First-principles data

O<sub>3</sub>PdSr (Pbca) was studied in r²SCAN+rVV10, where its elastic shear modulus equals 46 GPa and its elastic modulus (E) equals 117 GPa.
As<sub>6</sub>Ir<sub>6</sub>Mg<sub>4</sub>Pt (Im-3m) was studied in r2SCAN, where its cell volume per atom equals 16.0 Å^3/atom.
Li47MoO24 (Pm) was studied in r2SCAN, where its cell volume per atom equals 8.0 Å^3/atom.
MoS<sub>4</sub>Ta (Pmma) was studied in r2SCAN, where its elastic shear modulus equals 28 GPa and its elastic modulus (E) equals 68 GPa.
Within r2SCAN, Co2Si5 (P-3m1) is found to have an E<sub>f</sub> of -0.31 eV/atom.
AsRuSb (P2<sub>1</sub>2<sub>1</sub>2<sub>1</sub>) was studied in r2SCAN, where its cell volume per atom equals 19.1 Å^3/atom.
Within r2SCAN, Hf<sub>3</sub>NiS<sub>6</sub> (P31m) is found to have an E<sub>f</sub> of -1.62 eV/atom.
Within r2SCAN, BiSb<sub>3</sub>Y<sub>4</sub> (Pm-3m) is found to have a total magnetic moment per atom of 0.00 Bohr magnetons per atom.
Within r2SCAN, the (151) surface of FePd5 (Cmmm) is found to have a specific surface energy of 1.73 J/m^2.
Within r2SCAN, the (131) surface of VNiB (Cmcm) (no spin) is found to have a specific surface energy of 3.01 J/m^2.
Within r²SCAN+rVV10, RbInTeSe (Fmmm) is found to have a cell volume per atom of 33.1 Å^3/atom.
the Er₃PdCu (0001) surface (R3) was studied in r2SCAN, where its specific surface energy equals 1.13 J/m^2.
CoNiSi<sub>2</sub> (P2<sub>1</sub>/m) was studied in r2SCAN, where its bulk modulus B<sub>0</sub> equals 191 GPa.
In the lab, InAs (F-43m) shows a formation enthalpy of -58.6 kJ/mol (298 K). Within r²SCAN+rVV10, indium monoarsenide (InAs) (Pnnm) is found to have an E<sub>f</sub> of -0.29 eV/atom.
Nb4Al4Si4C11 (P3m1) was studied in r2SCAN, where its computed energy gap equals 0.00 eV.
Within r2SCAN, Ba3Y2Zr2Si16N28 (Cmm2) is found to have an elastic shear modulus of 122 GPa and an elastic modulus (E) of 304 GPa.
Se6S (C2) was studied in r2SCAN, where its total magnetic moment per atom equals 0.00 Bohr magnetons per atom.
sulvanite-type copper tantalum telluride was studied in HSE06 with spin-orbit coupling, where its HSE06 direct–fundamental gap difference including SOC equals 0.66 eV and its HSE06 band gap reduction due to spin-orbit coupling equals 0.14 eV.
Ni7Zn3 (Cmmm) was studied in r2SCAN (remark: the magnetic order is undecided), where its total magnetic moment per atom equals 0.26 Bohr magnetons per atom.
CeO<sub>8</sub>Te<sub>3</sub> (Ia-3) was studied in r2SCAN, where its E<sub>f</sub> equals -1.70 eV/atom.
Pb2SnO4 (P42/mbc) was studied in r2SCAN, where its hydrogenic donor binding energy equals 34.4 meV, its donor Bohr radius equals 16.3 angstrom and its ε<sub>static</sub> (point-charge screening) equals 12.8.
Within PBEsol, Cd<sub>2</sub>MgPd (P4/mmm) is found to have an elastic shear modulus of 30 GPa and an elastic modulus (E) of 81 GPa.
D022 VAl3 (I4/mmm) was studied in HSE06, where its computed energy gap equals 0.00 eV.
Within r2SCAN, IrNi(104) surface (Pnma) is found to have an electron work function of 5.18 eV.
AgCu<sub>2</sub>S<sub>4</sub>Ta(001) surface (P-42m) (slab: large) was studied in the study of adsorption in HSE06+D4 (starting from r²SCAN's structures), where its CO adsorption energy (HSE06+D4) equals -0.94 eV.
Within r²SCAN+U, Al<sub>4</sub>MnNiO<sub>9</sub> (Cc) is found to have an E<sub>f</sub> of -2.78 eV/atom.
Within r2SCAN, CuGdHg<sub>7</sub>S<sub>8</sub>Se<sub>8</sub>Zn<sub>7</sub>(101) surface (Cm) is found to have a specific surface energy of 0.37 J/m^2.
Within r2SCAN, spinel FeS<sub>4</sub>Sc<sub>2</sub> is found to have a total magnetic moment per atom of 0.00 Bohr magnetons per atom.
Within r²SCANh, Hf<sub>22</sub>MgN<sub>16</sub>O<sub>24</sub>U (Pm) is found to have a crystal density of 8.93 g/cm3 and a decomposition energy ΔE<sub>d</sub> (compound minus competing phases) of 51 meV/atom.
Ag<sub>15</sub>AuBe<sub>8</sub>Ge<sub>8</sub>O<sub>32</sub> (I-4) was studied in HSE06, where its total magnetic moment per atom equals 0.00 Bohr magnetons per atom.
Within r²SCAN+rVV10, a H<sub>i</sub> center in CaSbTeY (P4/mmm) is found to have an E<sub>bind</sub> (single H interstitial) of -1.08 eV, a partial atomic volume of a single added H atom of 0.3 Å³ and a change in total magnetic moment of the cell on adding one H atom of 0.00 Bohr magnetons.
Within r2SCAN, the (001) surface of Ir3BeGa2 (P4mm) is found to have a specific surface energy of 1.78 J/m^2.